{"compound": "orthorhombic perovskite TiBaO₃", "method": "r²SCAN", "magnetic moment [μ_B/atom]": 0.0}